Simulation summary

Cs2NaErF6 in Fm-3m was studied in r²SCAN, at 300 K with vibrations, where its volume at 300 K with vibrations by r2SCAN equals 18.69 Å³ per atom. monoclinic Ti₃VSi₄ (titanium vanadium silicide) in Pm was studied in r2SCAN, where its logarithmic mean energy of the phonons that couple equals 27.0 meV and its product of λ and the phonons' mean square energy in r2SCAN equals 323 meV².